First-principles data

Calculations on Ga on Al's site next to Sc on Al's site in wurtzite AlN in P63mc (charge 0, atom: Sc with 4 N at 2.04 to 2.07 Å, part of the defect) with HSE06 ΔSCF on r²SCAN geometries (remark: such values missed their lab check, which had only other elements) yield a ΔEB(Sc 2p) relative to Sc_Al (q = 0) of -0.03 eV.